Computed values

## Ru(0001) (clean) vs. a-SiO2 (4.1 OH nm⁻²), initial uptake of bis(2,4-dimethylpentadienyl)ruthenium after the inhibitor aniline (100 Pa; a full layer wherever it stays), precursor at 10 Pa
transition-state theory on optB88-vdW//r²SCAN+rVV10 (no better than guessing on published processes) results
remark: r2SCAN+rVV10 missed its lab check on sticking probabilities; first steps on ideal surfaces, not a film's selectivity; one patch of a glass that a learned potential made; the limits are for a further step that takes 1 s or no time; the slab has a lower form; this approach missed its lab check on selectivity; uptake on Ru(0001) may be too high; uptake on SiO2 is rough
lower estimate of log10 of the relative uptake rate, Ru(0001) vs. SiO2, at T = 150 °C: -5.1
maximum log10 ratio of uptake rates, Ru(0001) over SiO2, at 150 °C (upper bound): 0.8